Formula & Space group & System & Method & Remark & Result \\
\hline
isolated TiO₂(112) slab of 2 cation layers cleaved from bulk anatase (I41/amd) & - & bare & one-shot HSE06 on r2SCAN+rVV10 orbitals and geometries & not checked against measurements; these methods wrongly put other TiO2 phases below rutile & energy of the bulk counterpart above bulk rutile (P42/mnm) -90.5 meV per cation \\
IrAl & Pm-3m & free-standing 0.64 nm thick (110) film, 3 atomic layers, 300 K, current along [1-10] & DFT (r2SCAN) & not checked against measurements & ballistic electrical conductance per unit width with a rigid -0.2 eV shift of the Fermi level 7.19 G₀/nm; ballistic electrical conductance per unit width with a rigid -0.1 eV shift of the Fermi level 7.14 G₀/nm; ballistic electrical conductance per unit width with a rigid +0.1 eV shift of the Fermi level 6.51 G₀/nm; ballistic electrical conductance per unit width with a rigid +0.2 eV shift of the Fermi level 6.54 G₀/nm \\
adsorbed SiH₂F on Rh(111) & - & - & rev-vdW-DF2 & some starts fell apart, so it may be short-lived & adsorbate net charge from Bader charge analysis 0.28 e; work-function difference between the surface with and without the adsorbate, one adsorbate per 1.01 nm² 0.10 eV; ω_max of the adsorbate (harmonic) 2108 cm⁻¹ \\
glassy InGaZnO₄ & - & Zn atom (bonded to 4 O; 3.43 Å from the defect) at an O vacancy (charge 0; the missing O was bonded to 3 In and 1 Ga; nearest metals In at 1.8 Å, In at 2.0 Å, In at 2.2 Å, Ga at 2.4 Å and Ga at 3.3 Å) & LAK on r2SCAN geometries & such values missed their lab check; a learned potential made the glass & C_Q(⁶⁷Zn) -21.6 MHz \\